When Mg1 S8 Ti4 (F-43m) is calculated with r²SCAN, the compression modulus is 64 GPa.